K<sub>2</sub>UW<sub>2</sub>O<sub>10</sub> (#62), (101) surface by DFT (r2SCAN) (remark: perhaps lowered by a distortion) => specific surface energy 0.4 J/m2